| Crystal | Case | Functional | Remark | Log10 of the zero-point-corrected forward rate per second (at 125 °C) | Log10 of the zero-point-corrected forward rate per second (at 400 °C) | Log10 of the zero-point-corrected reverse rate per second (at 125 °C) | Log10 of the zero-point-corrected reverse rate per second (at 400 °C) |
|---|---|---|---|---|---|---|---|
| regular Hf-O bond near the interface of HfO2 on In-terminated InAs(001) | 3.2 Å into the amorphous HfO2 from interface 1, the upper cation-terminated (001) face of InAs against HfO2, total charge 0, reaction: among the atoms of Hf-O + H2, a step that breaks In-O, In-O, O-Hf, O-Hf, Hf-O and H-H and forms In-O, In-H, O-Hf, O-H, O-Hf, Hf-O and Hf-O | r²SCAN+rVV10 + transition-state theory with a kT/h prefactor | one path at one site in one model; a more direct path may be much lower; not checked against measurements | 3.4 | 7.5 | 8.1 | 10.3 |